Crystal  Space group  System  Theory  Surface energy per unit area [J/m2]
OF2  Aea2  (102) surface  r²SCAN+rVV10  0.10